Computed values

H jump along the O-Si⁴⁺-O unit around site 1 (Si-O-Si bond angles of 121° and 128°) in model E of the Si(111)-SiO2 interface at a strain of -1.5% and a total charge of +1 | r²SCAN (CP2K, relaxed, mesh: 1, test path: True) | formation energy ΔEf w.r.t. the atom in c-Si and a host carrying the same net charge -1.01 eV | energy barrier for the hop 0.962 eV